First-principles data

- YSc2Ru (#123): r2SCAN mean interband ε2 from 800 to 2500 nm 35
- Ti2Rh2Cu2InAl (#115): r2SCAN mean interband ε2 from 800 to 2500 nm 24
- Zr3Fe2In3 (#189): r2SCAN mean interband ε2 from 800 to 2500 nm 36
- La6As5Te (#12): r2SCAN+rVV10 mean interband ε2 from 800 to 2500 nm 0.54
- In2Ta3Te6 (#155): r2SCAN+rVV10 mean interband ε2 from 800 to 2500 nm 5.6
- Sc6As2PS3 (#12): r2SCAN mean interband ε2 from 800 to 2500 nm 3.1
- Ti3Ta (#25): r2SCAN mean interband ε2 from 800 to 2500 nm 38
- Y2B5 (#15): r2SCAN mean interband ε2 from 800 to 2500 nm 25
- Sc3PtSi3 (#12): r2SCAN mean interband ε2 from 800 to 2500 nm 32
- PrB2C2 (#127): r2SCAN mean interband ε2 from 800 to 2500 nm 6.8
- Ti2Rh5Si (#55): r2SCAN mean interband ε2 from 800 to 2500 nm 33
- Zr5Ir2Bi2 (Cmce): r2SCAN mean interband ε2 from 800 to 2500 nm 31
- La3Pd2Si3 (Cmcm): r2SCAN mean interband ε2 from 800 to 2500 nm 28
- TiRh5P (#123): r2SCAN mean interband ε2 from 800 to 2500 nm 40
- Y5CTe4 (I4): r2SCAN+rVV10 mean interband ε2 from 800 to 2500 nm 6.2
- Sc6GaSb2 (P-62m): r2SCAN mean interband ε2 from 800 to 2500 nm 19
- Ti9W4Co (#194): r2SCAN mean interband ε2 from 800 to 2500 nm 51
- ZrNiAl (#189): r2SCAN mean interband ε2 from 800 to 2500 nm 31
- Hf2NbZn6 (#191): r2SCAN mean interband ε2 from 800 to 2500 nm 27
- Ca2RuRhGe2 (P-4m2): r2SCAN mean interband ε2 from 800 to 2500 nm 16
- Pd6Ge2Si (#189): r2SCAN mean interband ε2 from 800 to 2500 nm 20
- MgAg3Au4 (#139): r2SCAN mean interband ε2 from 800 to 2500 nm 19
- Mo3Cr3Si2 (#155): r2SCAN mean interband ε2 from 800 to 2500 nm 43
- Ti2MnCo (#123): r2SCAN mean interband ε2 from 800 to 2500 nm 23
- Pd8Au (#139): r2SCAN mean interband ε2 from 800 to 2500 nm 42
- SrCdInGa2 (I-4m2): r2SCAN mean interband ε2 from 800 to 2500 nm 22
- ScPd2Au8 (C2/m): r2SCAN mean interband ε2 from 800 to 2500 nm 41
- NbVP (#189): r2SCAN mean interband ε2 from 800 to 2500 nm 49
- rocksalt HoSe (#225): r2SCAN mean interband ε2 from 800 to 2500 nm 2.3
- Ba2Ca6Rh (#225): r2SCAN mean interband ε2 from 800 to 2500 nm 24
- Sc4MgC2Sb (P-6m2): r2SCAN mean interband ε2 from 800 to 2500 nm 38
- Hf3ZrCN3 (Pm-3m): r2SCAN mean interband ε2 from 800 to 2500 nm 15